Relaxed structures from a DFT study of Ta substituting for Si at the (114)[1-10] symmetric tilt grain boundary in C11b WSi2

They can include metastable forms and reference structures, such as a clean host or a free molecule. Learned potentials proposed many of the starting structures, and made any amorphous part.

A periodic cell (Si95TaW48), relaxed in r2SCAN with the first 24 atoms held:
144
Lattice="6.8128 -5.9878 0 6.8128 5.9878 0 0 0 24.0096" pbc="T T T"
Si 7.663 -3.423 0.211
Si 5.392 2.565 0.211
Si 9.934 2.565 0.211
W 2.41 -1.005 0.593
W 6.952 -1.005 0.593
W 11.494 -1.005 0.593
Si 2.732 1.498 1.086
Si 7.274 1.498 1.086
Si 11.815 1.498 1.086
Si 4.811 -1.777 1.706
Si 9.353 -1.777 1.706
Si 7.082 4.211 1.706
Si 1.899 0.114 22.129
Si 6.441 0.114 22.129
Si 10.982 0.114 22.129
Si 6.487 -2.533 22.416
Si 4.215 3.455 22.416
Si 8.757 3.455 22.416
W 6.388 -5.093 22.952
W 4.117 0.895 22.952
W 8.659 0.895 22.952
Si 4.546 -1.522 23.356
Si 9.088 -1.522 23.356
Si 6.817 4.466 23.356
W 7.185 -5.233 2.11
W 4.915 0.755 2.109
W 9.457 0.755 2.112
Si 7.089 -2.674 2.591
Si 4.818 3.315 2.591
Si 9.36 3.314 2.591
Si 2.593 -0.087 3.07
Si 7.137 -0.087 3.071
Si 11.678 -0.087 3.071
W 4.842 -3.509 3.568
W 9.384 -3.508 3.567
W 7.114 2.479 3.568
Si 4.848 -0.92 4.092
Si 9.39 -0.92 4.097
Si 7.119 5.068 4.097
Si 7.108 -4.354 4.543
Si 4.838 1.633 4.539
Si 9.38 1.633 4.544
W 2.573 -1.785 5.054
W 7.112 -1.782 5.057
W 4.843 4.204 5.051
Si 2.559 0.782 5.55
Si 7.103 0.785 5.556
Si 11.645 0.778 5.556
Si 4.83 -2.63 6.03
Si 9.371 -2.628 6.031
Si 7.102 3.361 6.035
W 0.287 -0.054 6.527
W 4.826 -0.054 6.514
W 9.368 -0.055 6.533
Si 4.821 2.529 7.045
Si 7.083 -3.465 7.051
Si 9.364 2.517 7.051
Si 2.542 -0.893 7.518
Si 7.087 -0.886 7.525
Si 11.633 -0.889 7.527
W 2.522 1.665 8.007
W 7.092 1.666 8.016
W 11.627 1.659 8.018
Si 4.794 -1.723 8.498
Si 9.344 -1.733 8.516
Si 7.077 4.261 8.521
Si 4.81 0.835 8.936
Si 7.066 -5.177 8.977
Si 9.362 0.804 8.973
W 7.053 -2.583 9.509
W 4.789 3.394 9.455
W 9.335 3.369 9.498
Si 2.486 -0.071 10.039
Si 7.048 -0.082 10.085
Si 11.62 -0.095 10.103
Si 4.847 -3.45 10.38
Si 9.352 -3.43 10.383
Si 7.076 2.579 10.406
W 4.739 -0.766 10.864
W 9.355 -0.871 10.968
W 7.105 5.154 10.963
Si 4.592 1.642 11.321
Si 6.97 -4.337 11.388
Si 9.066 1.539 11.357
Si 3.568 -2.55 12.112
Si 6.049 3.4 12.338
Si 8.581 -2.673 12.447
W 2.352 0.919 12.525
W 11.342 1.052 12.542
W 6.739 0.942 12.556
Ta 6.199 -1.97 12.716
Si 10.955 -1.466 13.047
Si 1.813 -1.514 13.121
Si 4.389 1.747 13.718
Si 8.887 1.702 13.73
Si 6.734 -4.326 13.776
W 4.21 -0.763 14.114
W 8.752 -0.812 14.157
W 6.46 5.199 14.168
Si 4.337 -3.31 14.581
Si 6.594 2.619 14.628
Si 8.903 -3.374 14.687
Si 6.511 -0.02 15.005
Si 1.986 0.047 15.095
Si 11.05 0.071 15.083
W 6.568 -2.526 15.614
W 4.286 3.486 15.597
W 8.822 3.483 15.571
Si 6.511 -5.093 16.139
Si 4.277 0.902 16.119
Si 8.785 0.891 16.115
Si 4.27 -1.654 16.573
Si 8.806 -1.649 16.584
Si 6.538 4.331 16.584
W 8.797 -4.229 17.088
W 6.524 1.767 17.067
W 11.053 1.781 17.061
Si 1.978 -0.792 17.581
Si 6.519 -0.787 17.568
Si 11.059 -0.785 17.58
Si 6.515 -3.36 18.058
Si 4.248 2.63 18.057
Si 8.783 2.625 18.054
W 4.241 0.057 18.54
W 8.78 0.058 18.545
W 13.322 0.055 18.55
Si 4.232 -2.512 19.07
Si 8.774 -2.515 19.077
Si 6.502 3.47 19.072
Si 1.962 0.898 19.561
Si 6.505 0.9 19.553
Si 11.044 0.905 19.55
W 1.95 -1.647 20.034
W 6.492 -1.646 20.037
W 11.035 -1.646 20.037
Si 6.503 -4.236 20.529
Si 4.234 1.751 20.528
Si 8.774 1.751 20.528
Si 4.197 -0.779 20.987
Si 8.739 -0.778 20.988
Si 6.467 5.208 20.99
W 4.247 -3.355 21.501
W 8.791 -3.356 21.504
W 6.519 2.632 21.502

A periodic cell (Si95TaW48), relaxed in r2SCAN with the first 24 atoms held:
144
Lattice="6.8128 -5.9878 0 6.8128 5.9878 0 0 0 24.0096" pbc="T T T"
Si 7.663 -3.423 0.211
Si 5.392 2.565 0.211
Si 9.934 2.565 0.211
W 2.41 -1.005 0.593
W 6.952 -1.005 0.593
W 11.494 -1.005 0.593
Si 2.732 1.498 1.086
Si 7.274 1.498 1.086
Si 11.815 1.498 1.086
Si 4.811 -1.777 1.706
Si 9.353 -1.777 1.706
Si 7.082 4.211 1.706
Si 1.899 0.114 22.129
Si 6.441 0.114 22.129
Si 10.982 0.114 22.129
Si 6.487 -2.533 22.416
Si 4.215 3.455 22.416
Si 8.757 3.455 22.416
W 6.388 -5.093 22.952
W 4.117 0.895 22.952
W 8.659 0.895 22.952
Si 4.546 -1.522 23.356
Si 9.088 -1.522 23.356
Si 6.817 4.466 23.356
W 7.204 -5.241 2.11
W 4.933 0.747 2.112
W 9.474 0.746 2.111
Si 7.104 -2.685 2.591
Si 4.833 3.303 2.592
Si 9.375 3.303 2.591
Si 2.617 -0.101 3.072
Si 7.158 -0.102 3.071
Si 11.7 -0.102 3.071
W 4.868 -3.527 3.564
W 9.411 -3.527 3.567
W 7.138 2.461 3.565
Si 4.881 -0.942 4.099
Si 9.423 -0.942 4.096
Si 7.152 5.046 4.096
Si 7.142 -4.38 4.541
Si 4.872 1.609 4.545
Si 9.414 1.609 4.543
W 2.611 -1.812 5.054
W 7.153 -1.814 5.053
W 4.881 4.175 5.055
Si 7.145 0.749 5.554
Si 11.688 0.749 5.555
Si 2.606 0.751 5.56
Si 4.876 -2.665 6.034
Si 9.421 -2.664 6.035
Si 7.148 3.322 6.032
W 0.337 -0.092 6.519
W 4.877 -0.089 6.531
W 9.416 -0.092 6.523
Si 7.146 -3.519 7.036
Si 9.42 2.48 7.047
Si 4.875 2.485 7.054
Si 2.605 -0.931 7.529
Si 7.145 -0.944 7.528
Si 11.686 -0.931 7.532
W 2.61 1.623 8.034
W 7.144 1.616 8.013
W 11.692 1.609 8.014
Si 4.87 -1.787 8.512
Si 9.403 -1.784 8.504
Si 7.138 4.209 8.5
Si 7.167 -5.24 8.967
Si 4.894 0.757 8.972
Si 9.43 0.762 8.965
W 7.103 -2.685 9.467
W 4.841 3.342 9.485
W 9.394 3.335 9.47
Si 7.179 -0.151 10.075
Si 2.649 -0.121 10.096
Si 11.713 -0.142 10.127
Si 4.83 -3.488 10.4
Si 9.407 -3.451 10.445
Si 7.125 2.523 10.392
W 9.465 -0.88 10.943
W 7.261 5.058 10.928
W 4.972 -0.927 10.959
Si 4.6 1.532 11.339
Si 9.074 1.557 11.336
Si 6.735 -4.58 11.366
Si 5.98 3.437 12.239
Si 3.704 -2.591 12.255
Ta 7.914 -2.553 12.293
W 2.252 0.912 12.553
W 6.76 1.036 12.554
W 11.113 0.971 12.646
Si 10.854 -1.558 13.08
Si 1.801 -1.547 13.096
Si 6.139 -1.285 13.208
Si 6.457 -4.224 13.677
Si 4.322 1.773 13.712
Si 8.838 1.781 13.732
W 6.424 5.241 14.119
W 4.05 -0.758 14.182
W 8.765 -0.711 14.175
Si 4.239 -3.314 14.617
Si 8.868 -3.325 14.587
Si 6.54 2.688 14.594
Si 1.866 0.11 15.078
Si 6.495 0.146 15.119
Si 11.036 0.097 15.098
W 6.491 -2.448 15.536
W 4.239 3.516 15.59
W 8.752 3.534 15.595
Si 6.47 -5.038 16.103
Si 4.188 0.933 16.121
Si 8.76 0.954 16.128
Si 4.208 -1.618 16.585
Si 8.763 -1.611 16.562
Si 6.492 4.38 16.56
W 8.733 -4.168 17.051
W 6.47 1.809 17.073
W 11.024 1.813 17.078
Si 1.933 -0.75 17.576
Si 6.474 -0.76 17.576
Si 11.023 -0.756 17.581
Si 6.479 -3.322 18.044
Si 4.205 2.657 18.055
Si 8.746 2.659 18.06
W 4.201 0.086 18.543
W 8.746 0.084 18.545
W 13.287 0.089 18.539
Si 4.2 -2.491 19.076
Si 8.743 -2.489 19.069
Si 6.472 3.502 19.072
Si 1.931 0.925 19.55
Si 6.476 0.924 19.552
Si 11.019 0.924 19.555
W 1.927 -1.626 20.037
W 6.469 -1.626 20.033
W 11.01 -1.628 20.036
Si 6.485 -4.22 20.524
Si 4.214 1.766 20.528
Si 8.756 1.765 20.528
Si 4.181 -0.765 20.988
Si 8.723 -0.766 20.987
Si 6.453 5.224 20.985
W 4.236 -3.346 21.505
W 8.777 -3.345 21.501
W 6.505 2.642 21.503

A periodic cell (Si95TaW48), relaxed in r2SCAN with the first 24 atoms held:
144
Lattice="6.8128 -5.9878 0 6.8128 5.9878 0 0 0 24.0096" pbc="T T T"
Si 7.663 -3.423 0.211
Si 5.392 2.565 0.211
Si 9.934 2.565 0.211
W 2.41 -1.005 0.593
W 6.952 -1.005 0.593
W 11.494 -1.005 0.593
Si 2.732 1.498 1.086
Si 7.274 1.498 1.086
Si 11.815 1.498 1.086
Si 4.811 -1.777 1.706
Si 9.353 -1.777 1.706
Si 7.082 4.211 1.706
Si 1.899 0.114 22.129
Si 6.441 0.114 22.129
Si 10.982 0.114 22.129
Si 6.487 -2.533 22.416
Si 4.215 3.455 22.416
Si 8.757 3.455 22.416
W 6.388 -5.093 22.952
W 4.117 0.895 22.952
W 8.659 0.895 22.952
Si 4.546 -1.522 23.356
Si 9.088 -1.522 23.356
Si 6.817 4.466 23.356
W 7.216 -5.238 2.106
W 9.487 0.75 2.106
W 4.945 0.751 2.106
Si 7.112 -2.68 2.586
Si 4.843 3.308 2.59
Si 9.385 3.307 2.587
Si 2.631 -0.098 3.067
Si 7.173 -0.098 3.067
Si 11.715 -0.098 3.068
W 4.883 -3.523 3.558
W 9.425 -3.523 3.558
W 7.155 2.466 3.56
Si 4.901 -0.935 4.089
Si 9.443 -0.935 4.092
Si 7.172 5.053 4.092
Si 7.163 -4.373 4.535
Si 4.891 1.617 4.538
Si 9.433 1.614 4.537
W 2.632 -1.806 5.046
W 7.178 -1.804 5.04
W 4.908 4.186 5.051
Si 2.633 0.758 5.547
Si 7.174 0.758 5.55
Si 11.714 0.76 5.55
Si 4.904 -2.659 6.025
Si 9.453 -2.653 6.024
Si 7.176 3.33 6.029
W 0.364 -0.079 6.521
W 4.903 -0.078 6.507
W 9.456 -0.08 6.517
Si 7.18 -3.503 7.02
Si 4.916 2.493 7.043
Si 9.452 2.484 7.031
Si 2.636 -0.93 7.516
Si 7.188 -0.913 7.512
Si 11.722 -0.913 7.546
W 2.661 1.623 8.003
W 7.177 1.629 8.013
W 11.732 1.631 8.008
Si 4.916 -1.752 8.475
Si 9.456 -1.769 8.497
Si 7.136 4.216 8.494
Si 7.268 -5.229 8.961
Si 4.934 0.759 8.964
Si 9.483 0.752 8.965
W 7.2 -2.607 9.406
W 9.382 3.326 9.443
W 4.869 3.343 9.485
Si 2.694 -0.116 10.112
Si 7.211 -0.122 10.115
Si 11.774 -0.129 10.222
Si 4.702 -3.4 10.315
Si 9.366 -3.486 10.403
Si 7.138 2.509 10.399
W 4.995 -0.934 10.928
W 9.546 -0.919 10.943
W 7.329 5.029 10.926
Si 4.52 1.486 11.317
Si 9.027 1.489 11.34
Ta 6.626 -4.363 11.378
Si 5.965 3.427 12.199
Si 3.71 -2.575 12.279
Si 8.316 -2.562 12.267
W 2.084 0.974 12.613
W 6.58 1.006 12.642
W 10.994 0.985 12.741
Si 1.807 -1.518 13.112
Si 6.353 -1.537 13.101
Si 10.893 -1.521 13.122
Si 4.253 1.776 13.691
Si 8.737 1.755 13.725
Si 6.412 -4.214 13.824
W 4.143 -0.756 14.122
W 8.659 -0.774 14.129
W 6.403 5.241 14.107
Si 8.757 -3.33 14.633
Si 6.475 2.682 14.614
Si 4.169 -3.32 14.662
Si 1.903 0.088 15.093
Si 6.445 0.092 15.098
Si 10.979 0.087 15.127
W 6.448 -2.475 15.611
W 4.181 3.511 15.588
W 8.713 3.52 15.6
Si 6.446 -5.062 16.141
Si 4.176 0.935 16.112
Si 8.71 0.934 16.121
Si 4.178 -1.619 16.572
Si 8.723 -1.624 16.57
Si 6.452 4.365 16.564
W 8.719 -4.193 17.086
W 6.445 1.799 17.082
W 10.983 1.793 17.105
Si 1.909 -0.765 17.581
Si 6.45 -0.762 17.585
Si 10.991 -0.77 17.588
Si 6.45 -3.34 18.07
Si 4.183 2.647 18.062
Si 8.719 2.649 18.064
W 4.181 0.077 18.547
W 8.723 0.074 18.549
W 13.264 0.074 18.552
Si 4.181 -2.495 19.079
Si 8.726 -2.497 19.078
Si 6.454 3.491 19.075
Si 1.917 0.915 19.559
Si 6.458 0.918 19.556
Si 10.999 0.915 19.565
W 1.912 -1.633 20.043
W 6.455 -1.633 20.043
W 10.997 -1.635 20.043
Si 6.473 -4.227 20.531
Si 4.202 1.761 20.529
Si 8.742 1.761 20.529
Si 4.171 -0.77 20.989
Si 8.712 -0.771 20.99
Si 6.442 5.216 20.991
W 4.227 -3.35 21.512
W 8.77 -3.35 21.51
W 6.498 2.638 21.509

A periodic cell (Si95TaW48), relaxed in r2SCAN with the first 24 atoms held:
144
Lattice="6.8128 -5.9878 0 6.8128 5.9878 0 0 0 24.0096" pbc="T T T"
Si 7.663 -3.423 0.211
Si 5.392 2.565 0.211
Si 9.934 2.565 0.211
W 2.41 -1.005 0.593
W 6.952 -1.005 0.593
W 11.494 -1.005 0.593
Si 2.732 1.498 1.086
Si 7.274 1.498 1.086
Si 11.815 1.498 1.086
Si 4.811 -1.777 1.706
Si 9.353 -1.777 1.706
Si 7.082 4.211 1.706
Si 1.899 0.114 22.129
Si 6.441 0.114 22.129
Si 10.982 0.114 22.129
Si 6.487 -2.533 22.416
Si 4.215 3.455 22.416
Si 8.757 3.455 22.416
W 6.388 -5.093 22.952
W 4.117 0.895 22.952
W 8.659 0.895 22.952
Si 4.546 -1.522 23.356
Si 9.088 -1.522 23.356
Si 6.817 4.466 23.356
W 7.208 -5.238 2.107
W 4.938 0.75 2.109
W 9.48 0.75 2.109
Si 7.107 -2.681 2.589
Si 4.837 3.307 2.59
Si 9.379 3.306 2.59
Si 2.622 -0.099 3.067
Si 7.164 -0.098 3.07
Si 11.706 -0.098 3.069
W 4.874 -3.522 3.563
W 9.416 -3.522 3.561
W 7.146 2.466 3.564
Si 4.889 -0.937 4.094
Si 9.431 -0.935 4.095
Si 7.16 5.051 4.092
Si 7.15 -4.373 4.538
Si 4.88 1.615 4.541
Si 9.421 1.615 4.543
W 2.62 -1.806 5.049
W 7.161 -1.804 5.048
W 4.892 4.183 5.048
Si 2.615 0.757 5.544
Si 7.156 0.76 5.555
Si 11.698 0.759 5.553
Si 4.886 -2.654 6.032
Si 9.431 -2.652 6.028
Si 7.159 3.333 6.032
W 0.348 -0.083 6.514
W 4.888 -0.082 6.522
W 9.431 -0.08 6.523
Si 7.161 -3.496 7.035
Si 4.891 2.495 7.044
Si 9.431 2.492 7.052
Si 2.616 -0.928 7.516
Si 7.159 -0.921 7.521
Si 11.701 -0.919 7.524
W 2.62 1.625 7.99
W 7.16 1.627 8.018
W 11.703 1.628 8.014
Si 4.881 -1.765 8.513
Si 9.428 -1.763 8.51
Si 7.154 4.223 8.512
Si 7.177 -5.223 8.94
Si 4.899 0.772 8.961
Si 9.442 0.77 8.973
W 7.145 -2.646 9.457
W 9.408 3.343 9.481
W 4.88 3.356 9.466
Si 2.628 -0.124 10.041
Si 7.16 -0.129 10.081
Si 11.706 -0.121 10.089
Si 9.468 -3.481 10.37
Si 4.893 -3.439 10.4
Si 7.163 2.535 10.406
W 4.927 -0.876 10.96
W 9.465 -0.887 10.958
W 7.211 5.105 10.956
Si 6.907 -4.436 11.258
Si 4.676 1.587 11.323
Si 9.142 1.543 11.364
Si 8.265 -2.638 12.194
Si 3.73 -2.598 12.253
Si 6.05 3.397 12.292
W 2.473 0.924 12.405
W 6.813 0.961 12.549
W 11.362 0.974 12.561
Si 6.335 -1.556 13.103
Si 1.805 -1.505 13.057
Si 10.891 -1.515 13.054
Ta 6.914 -4.286 13.727
Si 4.393 1.759 13.708
Si 8.88 1.763 13.733
W 4.122 -0.765 14.118
W 8.701 -0.75 14.14
W 6.341 5.119 14.186
Si 4.355 -3.342 14.573
Si 8.988 -3.251 14.604
Si 6.57 2.624 14.611
Si 1.896 0.091 15.016
Si 6.465 0.081 15.077
Si 10.989 0.098 15.078
W 6.451 -2.43 15.632
W 4.244 3.498 15.603
W 8.764 3.522 15.571
Si 4.191 0.919 16.113
Si 8.739 0.924 16.119
Si 6.395 -5.077 16.167
Si 4.188 -1.63 16.574
Si 8.742 -1.613 16.574
Si 6.505 4.349 16.597
W 8.734 -4.184 17.052
W 6.47 1.797 17.073
W 10.985 1.8 17.078
Si 1.927 -0.756 17.564
Si 6.466 -0.757 17.586
Si 11.008 -0.771 17.586
Si 6.468 -3.332 18.068
Si 4.194 2.645 18.059
Si 8.732 2.654 18.056
W 4.192 0.079 18.54
W 8.74 0.077 18.55
W 13.281 0.078 18.551
Si 4.192 -2.493 19.076
Si 8.737 -2.498 19.069
Si 6.465 3.487 19.077
Si 1.929 0.921 19.549
Si 6.47 0.915 19.556
Si 11.008 0.919 19.557
W 1.92 -1.63 20.036
W 6.463 -1.633 20.044
W 11.008 -1.634 20.038
Si 6.48 -4.226 20.531
Si 4.21 1.76 20.528
Si 8.752 1.763 20.529
Si 4.177 -0.769 20.988
Si 8.721 -0.77 20.989
Si 6.449 5.217 20.993
W 4.232 -3.349 21.507
W 8.775 -3.349 21.503
W 6.503 2.638 21.506

A periodic cell (Si95TaW48), relaxed in r2SCAN with the first 24 atoms held:
144
Lattice="6.8128 -5.9878 0 6.8128 5.9878 0 0 0 24.0096" pbc="T T T"
Si 7.663 -3.423 0.211
Si 5.392 2.565 0.211
Si 9.934 2.565 0.211
W 2.41 -1.005 0.593
W 6.952 -1.005 0.593
W 11.494 -1.005 0.593
Si 2.732 1.498 1.086
Si 7.274 1.498 1.086
Si 11.815 1.498 1.086
Si 4.811 -1.777 1.706
Si 9.353 -1.777 1.706
Si 7.082 4.211 1.706
Si 1.899 0.114 22.129
Si 6.441 0.114 22.129
Si 10.982 0.114 22.129
Si 6.487 -2.533 22.416
Si 4.215 3.455 22.416
Si 8.757 3.455 22.416
W 6.388 -5.093 22.952
W 4.117 0.895 22.952
W 8.659 0.895 22.952
Si 4.546 -1.522 23.356
Si 9.088 -1.522 23.356
Si 6.817 4.466 23.356
W 7.207 -5.242 2.11
W 4.935 0.746 2.109
W 9.479 0.747 2.109
Si 7.106 -2.685 2.588
Si 4.835 3.302 2.588
Si 9.378 3.302 2.589
Si 2.621 -0.104 3.069
Si 7.163 -0.103 3.067
Si 11.704 -0.104 3.069
W 4.873 -3.528 3.564
W 9.413 -3.529 3.563
W 7.143 2.459 3.562
Si 4.884 -0.944 4.094
Si 9.432 -0.944 4.092
Si 7.156 5.043 4.093
Si 7.147 -4.383 4.538
Si 4.876 1.605 4.539
Si 9.418 1.607 4.54
W 4.888 4.17 5.05
W 2.617 -1.816 5.052
W 7.158 -1.814 5.051
Si 7.154 0.745 5.546
Si 2.611 0.746 5.553
Si 11.697 0.744 5.551
Si 4.883 -2.67 6.03
Si 9.428 -2.668 6.029
Si 7.156 3.322 6.026
W 0.345 -0.096 6.515
W 4.879 -0.095 6.523
W 9.431 -0.096 6.513
Si 7.163 -3.518 7.031
Si 4.877 2.475 7.043
Si 9.431 2.482 7.045
Si 2.61 -0.941 7.533
Si 7.141 -0.942 7.522
Si 11.701 -0.941 7.529
W 2.614 1.612 8.021
W 7.167 1.606 8.018
W 11.707 1.606 8.019
Si 4.871 -1.78 8.52
Si 9.392 -1.783 8.517
Si 7.139 4.199 8.504
Si 9.508 0.768 8.941
Si 7.186 -5.263 8.958
Si 4.923 0.746 8.972
W 7.093 -2.72 9.467
W 4.828 3.327 9.458
W 9.398 3.333 9.483
Si 2.661 -0.129 10.116
Si 11.791 -0.117 10.126
Ta 7.332 -0.134 10.188
Si 4.837 -3.49 10.42
Si 9.394 -3.507 10.414
Si 7.128 2.54 10.423
W 7.277 5.053 10.934
W 9.659 -0.991 10.999
W 4.966 -0.939 10.982
Si 6.769 -4.527 11.348
Si 4.519 1.49 11.334
Si 9.059 1.459 11.368
Si 3.673 -2.584 12.235
Si 8.236 -2.552 12.227
Si 5.98 3.45 12.25
W 2.072 1.01 12.624
W 11.145 1.003 12.641
W 6.554 1.042 12.685
Si 1.823 -1.496 13.112
Si 6.381 -1.475 13.11
Si 10.928 -1.504 13.165
Si 6.518 -4.186 13.703
Si 4.235 1.791 13.71
Si 8.767 1.796 13.719
W 4.165 -0.735 14.124
W 8.706 -0.738 14.13
W 6.433 5.263 14.126
Si 4.229 -3.297 14.623
Si 8.772 -3.296 14.62
Si 6.501 2.701 14.64
Si 1.931 0.111 15.098
Si 6.469 0.109 15.116
Si 11.013 0.116 15.108
W 6.476 -2.455 15.591
W 4.204 3.532 15.596
W 8.749 3.536 15.592
Si 6.47 -5.035 16.114
Si 4.198 0.952 16.117
Si 8.738 0.953 16.119
Si 4.202 -1.604 16.563
Si 8.745 -1.603 16.564
Si 6.474 4.387 16.567
W 8.738 -4.174 17.08
W 6.465 1.813 17.09
W 11.007 1.813 17.083
Si 6.469 -0.752 17.582
Si 11.011 -0.751 17.582
Si 1.928 -0.75 17.579
Si 6.469 -3.324 18.057
Si 4.197 2.661 18.063
Si 8.74 2.664 18.06
W 4.197 0.087 18.545
W 8.739 0.087 18.546
W 13.28 0.089 18.545
Si 4.197 -2.485 19.073
Si 8.739 -2.485 19.073
Si 6.467 3.503 19.075
Si 1.929 0.927 19.555
Si 6.471 0.926 19.557
Si 11.013 0.927 19.555
W 1.923 -1.625 20.041
W 6.466 -1.626 20.041
W 11.007 -1.625 20.042
Si 6.481 -4.22 20.527
Si 4.21 1.767 20.528
Si 8.752 1.768 20.528
Si 4.179 -0.765 20.987
Si 8.72 -0.765 20.987
Si 6.45 5.223 20.987
W 4.233 -3.345 21.507
W 8.774 -3.345 21.508
W 6.504 2.642 21.509

A periodic cell (Si95TaW48), relaxed in r2SCAN with the first 24 atoms held:
144
Lattice="6.8128 -5.9878 0 6.8128 5.9878 0 0 0 24.0096" pbc="T T T"
Si 7.663 -3.423 0.211
Si 5.392 2.565 0.211
Si 9.934 2.565 0.211
W 2.41 -1.005 0.593
W 6.952 -1.005 0.593
W 11.494 -1.005 0.593
Si 2.732 1.498 1.086
Si 7.274 1.498 1.086
Si 11.815 1.498 1.086
Si 4.811 -1.777 1.706
Si 9.353 -1.777 1.706
Si 7.082 4.211 1.706
Si 1.899 0.114 22.129
Si 6.441 0.114 22.129
Si 10.982 0.114 22.129
Si 6.487 -2.533 22.416
Si 4.215 3.455 22.416
Si 8.757 3.455 22.416
W 6.388 -5.093 22.952
W 4.117 0.895 22.952
W 8.659 0.895 22.952
Si 4.546 -1.522 23.356
Si 9.088 -1.522 23.356
Si 6.817 4.466 23.356
W 7.204 -5.237 2.109
W 4.933 0.751 2.109
W 9.475 0.752 2.109
Si 7.104 -2.679 2.591
Si 4.833 3.308 2.59
Si 9.375 3.308 2.59
Si 2.616 -0.096 3.069
Si 7.158 -0.096 3.07
Si 11.7 -0.095 3.07
W 4.868 -3.519 3.565
W 9.41 -3.52 3.563
W 7.139 2.468 3.564
Si 4.88 -0.932 4.096
Si 9.422 -0.932 4.094
Si 7.151 5.055 4.093
Si 7.141 -4.368 4.541
Si 4.871 1.619 4.541
Si 9.412 1.619 4.542
W 4.88 4.188 5.049
W 2.609 -1.801 5.05
W 7.151 -1.799 5.052
Si 2.603 0.764 5.548
Si 7.145 0.764 5.555
Si 11.686 0.765 5.554
Si 4.874 -2.647 6.034
Si 9.417 -2.648 6.029
Si 7.145 3.338 6.03
W 0.334 -0.076 6.518
W 4.875 -0.075 6.525
W 9.417 -0.074 6.519
Si 7.144 -3.485 7.049
Si 4.875 2.499 7.044
Si 9.416 2.5 7.051
Si 2.601 -0.918 7.519
Si 7.141 -0.914 7.53
Si 11.685 -0.914 7.519
W 2.6 1.634 7.998
W 7.143 1.633 8.017
W 11.686 1.639 8.017
Si 4.864 -1.758 8.518
Si 9.409 -1.753 8.501
Si 7.135 4.23 8.5
Si 7.15 -5.204 8.954
Si 4.881 0.783 8.966
Si 9.423 0.776 8.962
W 7.116 -2.626 9.486
W 4.855 3.36 9.469
W 9.391 3.353 9.481
Si 2.598 -0.121 10.036
Si 7.141 -0.114 10.095
Si 11.691 -0.11 10.07
Si 4.879 -3.449 10.408
Si 9.431 -3.443 10.364
Si 7.144 2.535 10.392
W 9.47 -0.872 10.933
W 7.168 5.101 10.915
W 4.896 -0.863 10.965
Si 6.88 -4.446 11.341
Si 9.12 1.542 11.349
Si 4.604 1.587 11.339
Si 3.692 -2.598 12.238
Si 8.263 -2.592 12.193
Si 6.005 3.382 12.244
W 2.328 0.991 12.42
W 11.334 0.958 12.545
W 6.745 0.974 12.569
Si 1.759 -1.478 12.986
Si 10.858 -1.526 13.017
Si 6.368 -1.522 13.072
Si 6.642 -4.296 13.715
Si 4.314 1.74 13.734
Si 8.84 1.754 13.706
W 4.181 -0.78 14.094
W 8.686 -0.775 14.118
W 6.283 5.121 14.095
Si 4.292 -3.341 14.581
Si 8.862 -3.25 14.555
Si 6.54 2.619 14.595
Ta 1.754 0.166 14.975
Si 6.462 0.068 15.083
Si 10.963 0.084 15.066
W 6.5 -2.483 15.564
W 4.243 3.513 15.591
W 8.781 3.478 15.562
Si 4.188 0.91 16.117
Si 8.74 0.912 16.114
Si 6.377 -5.064 16.175
Si 4.217 -1.623 16.546
Si 8.761 -1.628 16.563
Si 6.511 4.361 16.562
W 8.746 -4.184 17.095
W 6.48 1.79 17.065
W 11.004 1.794 17.063
Si 1.952 -0.76 17.572
Si 6.483 -0.775 17.569
Si 11.014 -0.774 17.579
Si 6.475 -3.335 18.061
Si 4.221 2.65 18.054
Si 8.737 2.65 18.052
W 4.217 0.072 18.547
W 8.745 0.074 18.54
W 13.279 0.07 18.565
Si 4.2 -2.5 19.07
Si 8.747 -2.496 19.08
Si 6.474 3.487 19.074
Si 1.935 0.91 19.566
Si 6.478 0.913 19.553
Si 11.015 0.913 19.556
W 1.928 -1.634 20.033
W 6.469 -1.636 20.035
W 11.012 -1.637 20.038
Si 6.485 -4.228 20.53
Si 4.216 1.759 20.528
Si 8.756 1.759 20.526
Si 4.184 -0.772 20.989
Si 8.725 -0.771 20.987
Si 6.449 5.215 20.994
W 8.778 -3.351 21.507
W 4.234 -3.35 21.503
W 6.508 2.636 21.505
